Formula & Symmetry & Functional & Remark & Bulk modulus K [GPa] \\
\hline
Mo4S2Te3Se3 & Pm & rVV10 & - & 48 \\
Fe4Al3Si & P4/mmm & DFT-PBEsol & - & 206 \\
ordered ZnSe0.25S0.75 & Cm & DFT-PBEsol & - & 75 \\
Co2NiAl4 & R3m & EAM (force field) & - & 125 \\
Hf2Ni2GaSb & I-42d & SevenNet-l3i5 (machine-learned potential) & - & 137 \\
Ni6VNb & P-6m2 & SevenNet-l3i5 (machine-learned potential) & - & 221 \\
Pd6Pt3Al2Li & C2/m & PET-OMAD-S (machine-learned potential) & - & 179 \\
InTlSrBaI6 & R3 & SevenNet-l3i5 (machine-learned potential) & - & 11 \\
AuPtScMg & F-43m & DFT-PBEsol & - & 124 \\
wolframite-type GaTaO4 & P2/c & MACE-MPA-0 (machine-learned potential) & - & 185 \\
Cu2Co & P2/m & SevenNet-0 (machine-learned potential) & - & 158 \\
Zn3Sr3Si2Ge & R32 & DFT-PBEsol & - & 54 \\
ordered Y4CSe1.5S0.5 & C2/m & PET-OMAD-S (machine-learned potential) & - & 67 \\
rock salt SrPo & - & hybrid DFT (HSE06) & - & 31 \\
Be2Si2AsP3 & Pm & DFT-PBEsol & - & 91 \\
HgNi5 & Cmmm & DFT-PBEsol & - & 195 \\
CuAuCs2TeSe & P1 & PET-OMAD-S (machine-learned potential) & - & 14 \\
Cu2Ag & P3112 & DFT-PBEsol & - & 148 \\
NiAu5 & C2/m & EAM (force field) & doubtful: it relaxed to a cell whose proportions differ from the given one's by over 8% & 165 \\
Sr5BaO6 & C2/m & SevenNet-l3i5 (machine-learned potential) & - & 81 \\
Cu2HPS4 & P1 & DFT-PBEsol & - & 51 \\
Hf2AlN & R-3m & SevenNet-0 (machine-learned potential) & - & 154 \\
ZnCuIrSr & R3m & PET-MAD-S 1.6 (machine-learned potential) & - & 71 \\
HfSnGe2O8 & Imm2 & DFT-PBEsol & - & 207 \\